Computed values

At the HSE06 level, Mg2La3YO8 (space group No. 38) shows a computed bandgap energy of 4.05 eV.
According to PBEsol, TaMnRhPt (space group No. 47) (spin spiral, turn angle 120°) has an average nearest-neighbor distance ⟨dNN⟩ of 2.695 Å.
According to LDA, NiAg3InBi (space group No. 156) (remark: doubtful: it includes the strain energy of another functional's geometry) has an E_f of 0.17 eV per atom.
At the r2SCAN level, Li2PbI4 (space group Imma) shows an incompressibility of 20 GPa.
According to PBEsol, MnFe3Co3Pt (space group No. 99) (biaxial ε∥ = -1%, (001) plane) (remark: not the ground state) has a strain energy Es of 1.910 meV/atom and a mean in-plane normal stress in the tension-positive convention of -2.662 GPa.
According to LDA+U+SOC, TiAlO3 (space group No. 160) (remark: doubtful) has a conduction-band effective mass of 3.84 m_e.
At the PET-OMAD-S (machine-learned potential) level, Sc4BiS3 (space group No. 139) shows a V/N of 19.6 Å³/atom.
At the HSE06 level, Sc4SnSiS2 (space group No. 119) shows an average DOS within approximately ±0.2 eV of the Fermi level of 0.142 states/eV per atom.